Computed values

## gas-phase dissociative electron attachment e⁻ + Si(OMe)3(OPh) → Si(OMe)3 + OPh⁻
PBE0-D3(BJ)//ωB97X-D3(BJ) results
remark: not checked against measurements
thermochemical reaction threshold ΔE(0 K): 2.18 eV

## process AlH(OH)₂(g) + e⁻ → Al(OH)₂(g) + H⁺(g) + 2e⁻
r2SCAN-D4//ωB97X-D3(BJ) results
remark: not checked against measurements
thermochemical reaction threshold ΔE(0 K): 17.07 eV

## dissociative electron attachment to gas-phase IrFCl₂ yielding Cl⁻ and IrFCl
CCSD(T)//ωB97X-D3(BJ) results
remark: not checked against measurements
thermochemical reaction threshold ΔE(0 K): -1.09 eV

## gas-phase dissociative ionization e⁻ + ZnEt(vinyl) → Zn(vinyl) + C2H5⁺ + 2 e⁻
ωB97M-V//ωB97X-D3(BJ) results
remark: not checked against measurements
thermochemical reaction threshold ΔE(0 K): 10.90 eV

## dissociative electron attachment to gas-phase AlH₂(OSiH₃) yielding H⁻ and AlH(OSiH₃)
ωB97M-V//ωB97X-D3(BJ) results
remark: not checked against measurements
thermochemical reaction threshold ΔE(0 K): 2.88 eV

## the gas-phase dissociative electron attachment e⁻ + TiF4 → TiF3 + F⁻
r2SCAN-D4//ωB97X-D3(BJ) results
remark: not checked against measurements
thermochemical reaction threshold ΔE(0 K): 2.73 eV

## gas-phase dissociative electron attachment e⁻ + BH2(OSiMe3) → BH2 + OSiMe3⁻
B2GP-PLYP-D3(BJ)//ωB97X-D3(BJ) results
remark: not checked against measurements
thermochemical reaction threshold ΔE(0 K): 3.57 eV

## reaction AlCl₃(CO)(g) + e⁻ → AlCl₃(g) + CO⁺(g) + 2e⁻
B2GP-PLYP-D3(BJ)//ωB97X-D3(BJ) results
remark: not checked against measurements
thermochemical reaction threshold ΔE(0 K): 14.54 eV